Simulation summary

r2SCAN with HSE06's shift run on amorphous Si57P27Ti16 oxide (remark: a learned potential made the glass) finished: calculated Tauc gap energy E_T = 4.920 eV, refractive index n at λ = 633 nm = 1.558
r2SCAN with HSE06's shift run on a-GeAsSe (atomic ratio Ge:As:Se = 21:29:50) (remark: a learned potential made the glass; this method failed a lab check: Tauc gap, between like materials) finished: calculated Tauc gap energy E_T = 1.454 eV
r2SCAN with HSE06's shift run on a-Si–P–B–Al–O (21.2 at.% Si, 6.6 at.% P, 3 at.% B, 2.3 at.% Al and 66.9 at.% O) (remark: a learned potential made the glass) finished: calculated Tauc gap energy E_T = 7.587 eV, refractive index n at λ = 633 nm = 1.487
r2SCAN with HSE06's shift run on a-GeAsSbS (atomic ratio Ge:As:Sb:S = 16:6:10:68) (remark: a learned potential made the glass; this method failed a lab check: Tauc gap, between like materials) finished: calculated Tauc gap energy E_T = 2.387 eV
r2SCAN with HSE06's shift run on a-Zr–Hf–O–N (25.2 at.% Zr, 9.8 at.% Hf, 54.5 at.% O and 10.4 at.% N) (remark: a learned potential made the glass) finished: calculated Tauc gap energy E_T = 3.904 eV, refractive index n at λ = 633 nm = 2.288
r2SCAN with HSE06's shift run on a-Si–Ca–O (20.6 at.% Si, 19 at.% Ca and 60.3 at.% O) (remark: a learned potential made the glass) finished: calculated Tauc gap energy E_T = 6.326 eV, refractive index n at λ = 633 nm = 1.633
r2SCAN with HSE06's shift run on a-Hf–Si–Al–O (14.3 at.% Hf, 11.2 at.% Si, 9.4 at.% Al and 65.1 at.% O) (remark: a learned potential made the glass) finished: calculated Tauc gap energy E_T = 5.836 eV, refractive index n at λ = 633 nm = 1.777
r2SCAN with HSE06's shift run on a-Zr–W–O (21.6 at.% Zr, 8.8 at.% W and 69.6 at.% O) (remark: a learned potential made the glass) finished: calculated Tauc gap energy E_T = 4.242 eV, refractive index n at λ = 633 nm = 2.110
r2SCAN with HSE06's shift run on a-GeTeS (atomic ratio Ge:Te:S = 34:50:16) (remark: a learned potential made the glass; this method failed a lab check: Tauc gap, between like materials) finished: calculated Tauc gap energy E_T = 0.576 eV
r2SCAN with HSE06's shift run on a-Hf–Si–La–O (21.4 at.% Hf, 8.5 at.% Si, 4.1 at.% La and 66 at.% O) (remark: a learned potential made the glass) finished: calculated Tauc gap energy E_T = 5.745 eV, refractive index n at λ = 633 nm = 1.954
r2SCAN with HSE06's shift run on a-Ta–Te–O (25.3 at.% Ta, 3.8 at.% Te and 70.9 at.% O) (remark: a learned potential made the glass) finished: calculated Tauc gap energy E_T = 4.352 eV, refractive index n at λ = 633 nm = 2.086
r2SCAN with HSE06's shift run on a-AgAsSe (atomic ratio Ag:As:Se = 24:24:52) (remark: a learned potential made the glass; this method failed a lab check: Tauc gap, between like materials) finished: calculated Tauc gap energy E_T = 0.931 eV
r2SCAN with HSE06's shift run on a-GeTeSe (atomic ratio Ge:Te:Se = 13:38:49) (remark: a learned potential made the glass; this method failed a lab check: Tauc gap, between like materials) finished: calculated Tauc gap energy E_T = 0.934 eV
r2SCAN with HSE06's shift run on amorphous Hf74Ti12Ta8Mg6 oxide (remark: a learned potential made the glass) finished: calculated Tauc gap energy E_T = 4.451 eV, refractive index n at λ = 633 nm = 2.126
r2SCAN with HSE06's shift run on a-Al–Ta–Mg–O (23.4 at.% Al, 8.7 at.% Ta, 5.6 at.% Mg and 62.3 at.% O) (remark: a learned potential made the glass) finished: calculated Tauc gap energy E_T = 5.177 eV, refractive index n at λ = 633 nm = 1.817
r2SCAN with HSE06's shift run on a-Si–Ge–Sr–O (24.1 at.% Si, 6.9 at.% Ge, 3.4 at.% Sr and 65.5 at.% O) (remark: a learned potential made the glass) finished: calculated Tauc gap energy E_T = 5.683 eV, refractive index n at λ = 633 nm = 1.547